DFT-r2SCAN run on Rh-site W at the [1-10] symmetric tilt Σ3 (111) grain boundary in CsCl-type RhAl, areal solute density 1/0.61 nm⁻² (remark: not checked against measurements) finished: lowest segregation energy, referenced to a substitutional site in bulk RhAl (negative values favour segregation) = -0.85 eV